DFT results

TaCuPtPd intermetallic (I4̄m2)
functional: DFT-PBEsol
incompressibility: 241 GPa

YLaPdCu intermetallic (F4̄3m)
functional: DFT-HSE06
incompressibility: 69 GPa

MgScPdNi intermetallic (F4̄3m)
functional: PET-OMat-S (machine-learned potential)
incompressibility: 102 GPa

Cd3HgZn2Te3Se3 (Cm)
functional: DFT-PBEsol
incompressibility: 49 GPa

Ti₂SnPtS₈ (titanium tin platinum sulfide) (P3m1)
functional: rVV10
incompressibility: 43 GPa

PbZn₃S₂Se₂ (Cmm2)
functional: PET-OMat-S (machine-learned potential)
incompressibility: 41 GPa

CoPd₅ intermetallic (Cmmm)
functional: EAM (force field)
incompressibility: 203 GPa

ScAgS₂ (scandium silver sulfide) (P4̄2₁m)
functional: PET-OMat-S (machine-learned potential)
incompressibility: 70 GPa